Calculated properties

Task: estimate the rVV10 result for HgGeS [P3m1].
Answer: formation energy -0.23 eV/atom

Task: estimate the PET-MAD-S 1.6 (machine-learned potential) result for Ru2CuAl [P4mm].
Answer: formation energy -0.12 eV/atom

Task: estimate the BEEF-vdW result for CPbSi8 [R3m].
Answer: formation energy 0.39 eV/atom

Q: What does TM give for CO2 [Cc]?
A: The formation energy is -0.84 eV/atom.

Task: estimate the HSE result for BaGeS2 [Pm].
Answer: formation energy -1.28 eV/atom

Q: What does vdW-DF-cx give for Al6Fe3HfTi2 [Imm2] (remark: doubtful: it includes the strain energy of another functional's geometry)?
A: The formation energy is -0.35 eV/atom.

Q: What does HSE give for Al4Sb3As [R-3m]?
A: The formation energy is -0.05 eV/atom.

Task: estimate the PBEsol+D3(BJ) result for ordered Cs0.25Rb0.25Na0.5Br0.25Cl0.75 [Cm].
Answer: formation energy -2.24 eV/atom

Q: What does vdW-DF-cx give for HfRuAl2 [F-43m]?
A: The formation energy is -0.48 eV/atom.

Task: estimate the LDA result for ordered SrZn0.5Cd1.5PbSi [C2] (remark: doubtful: it includes the strain energy of another functional's geometry).
Answer: formation energy -0.20 eV/atom

Task: estimate the GGA-PBEsol result for Al2AuTi [P4/mmm].
Answer: formation energy -0.55 eV/atom

In the lab, CoSn (P6/mmm) shows a formation enthalpy of -7 kcal/mol (298 K).
Q: What does rVV10 give for CoSn [P63/mmc]?
A: The formation energy is 0.02 eV/atom.